DFT results

| Compound | Space group | Theory | Energy separation between the two highest valence bands [eV] |
|---|---|---|---|
| cesium sodium silver chloride (CsNa₂AgCl₄) | Cmcm | r2SCAN+rVV10 | 0.00 |
| K₃SnGe₂Br₉ | P-3m1 | r2SCAN+rVV10 | 2.62 |
| Ca₂Te₃O₈ | C2/c | DFT-r2SCAN | 0.00 |
| C9H8Cl2O | P21/c | r2SCAN+rVV10 | 0.00 |
| C30H32N2 | P-1 | r2SCAN+rVV10 | 0.19 |
| Ba2MgC6O6N6 | R-3 | DFT-r2SCAN | 0.01 |
| C₁₆H₁₂F₃NO₂ | P-1 | r2SCAN+rVV10 | 0.08 |
| C₂₀H₂₈NiS₆ | P-1 | r2SCAN+rVV10 | 0.04 |